Simulation summary

Pd2Au7P (Cmcm)
functional: r²SCAN
volume per atom: 17 Å^3/atom

BeV$_{2}$H$_{6}$ (No. 71)
functional: r²SCAN
formation energy per atom: 0.0 eV/atom